Density: theory against experiment

Li2BaGeS4 (I-42m): lab: 3.303 g/cm³ (tetragonal, calculated from X-ray cell) | calculated: vdW-DF-cx 3.32 g/cm³; r2SCAN+rVV10 3.28 g/cm³; HSE 3.25 g/cm³; r2SCANh 3.24 g/cm³; PBE0 3.25 g/cm³; HSEsol 3.35 g/cm³; GGA-PBEsol 3.35 g/cm³; r²SCAN 3.23 g/cm³
orthorhombic TlNO3: lab: 5.8 g/cm³ (298 K); 5.55 g/cm³ (288 to 298 K); 5.56 g/cm³ (orthorhombic, single crystal) | calculated: r²SCAN 5.87 g/cm³
MnCr2O4 (Fd-3m): lab: 4.97 g/cm³ (cubic, 293 K); 4.951 g/cm³ (spinel, X-ray density); 4.952 g/cm³ (spinel, X-ray) | calculated: HSE 4.96 g/cm³; GGA-PBE 4.891 g/cm³; r2SCAN+U+rVV10 4.95 g/cm³; r²SCAN 4.97 g/cm³; r2SCAN+U 4.91 g/cm³; r2SCAN+rVV10 5.01 g/cm³; GGA-PBEsol 5.11 g/cm³
BiTeBr (P3m1): lab: 6.65 g/cm³ | calculated: r²SCAN 6.24 g/cm³; r2SCAN+rVV10 6.57 g/cm³; r2SCAN+D3 6.55 g/cm³; GGA-PBE 5.85 g/cm³; vdW-DF3-opt2 6.66 g/cm³; r2SCAN+D3(BJ) 6.553 g/cm³; r2SCAN+D4 6.48 g/cm³; optB86b-vdW 6.61 g/cm³
LuF3 (Pnma): lab: 8.3 g/cm³; 8.33 g/cm³ (given as specific gravity); 8.29 g/cm³ (orthorhombic); 8.44 g/cm³ | calculated: r2SCAN+rVV10 8.54 g/cm³; r2SCAN+D4 8.04 g/cm³; r²SCAN 8.31 g/cm³
layered LiVO2 (R-3m): lab: 4.4 g/cm³ | calculated: r2SCANh 4.22 g/cm³; r2SCAN+U 4.17 g/cm³; r2SCAN+U+rVV10 4.22 g/cm³; r2SCAN+rVV10 4.29 g/cm³; r²SCAN 4.25 g/cm³; GGA-PBE 4.23 g/cm³
CuTi2O2(PO4)2 (P21/c): lab: 3.71 g/cm³ (α, powder); 3.729 g/cm³ (α, powder, calculated from X-ray cell, X-ray diffraction) | calculated: r2SCANh 3.62 g/cm³; r2SCAN+U 3.59 g/cm³; r²SCAN 3.6 g/cm³
chalcopyrite CuGaS2 (I-42d): lab: 4.29 g/cm³ (chalcopyrite); 4.37 g/cm³ (gallite, chalcopyrite type, from X-ray cell); 4.35 g/cm³ (chalcopyrite) | calculated: B3LYP 4.13 g/cm³; GGA-PBE 4.27 g/cm³; GGA-PBEsol 4.48 g/cm³; r2SCANh 4.41 g/cm³; r2SCAN0 4.4 g/cm³; HSE 4.324 g/cm³; r²SCAN 4.41 g/cm³; r2SCAN+rVV10 4.46 g/cm³
RbSb2F7 (P21/c): lab: 4.328 g/cm³ (monoclinic) | calculated: r2SCAN+rVV10 4.51 g/cm³
cubic Cu2Se: lab: 6.749 g/cm³ (cubic, 303 K); 6.835 g/cm³ (berzelianite, X-ray); 6.836 g/cm³ (berzelianite) | calculated: GGA-PBE 6.837 g/cm³; HSE 6.91 g/cm³
WSCl4 (P-1): lab: 3.76 g/cm³ (single crystal, X-ray density, X-ray diffraction) | calculated: r2SCAN+D3(BJ) 3.816 g/cm³; r2SCAN+D4 3.75 g/cm³; r2SCAN+U+rVV10 3.86 g/cm³; r2SCAN+rVV10 3.87 g/cm³
YbF3 (Pnma): lab: 8.168 g/cm³ (orthorhombic YF3 type, X-ray density, X-ray diffraction); 8.2 g/cm³ (293 K); 8.17 g/cm³; 8.19 g/cm³ | calculated: GGA-PBEsol 8.056 g/cm³; r²SCAN 8.08 g/cm³